First-principles data

According to DFT (LDA), a neutral vacant Pd site in SrPd4Si2 (P4_2/mnm) (cell size N_atoms = 28) has a density of states within about 0.4 eV of the Fermi level of 0.458 states/eV per atom.
According to DFT (r2SCAN), Sb substituting for Se in W3VS7Se (P3m1) (on 1 of 4 sublattice sites) has a density of states within about 0.4 eV of the Fermi level of 0.200 states/eV per atom and a largest spin moment on one atom of 0.931 μB.
According to DFT (PBEsol), a neutral N interstitial in WRu3Si2 (P4/mmm) (24-atom cell) (remark: doubtful) has a density of states within about 0.4 eV of the Fermi level of 0.399 states/eV per atom.
At the rMS-RPBEl level, Hf substituting for Ca in Ba2CaMg3 (P4/mmm) (on 1 of 4 sublattice sites) shows a density of states within about 0.4 eV of the Fermi level of 0.960 states/eV per atom.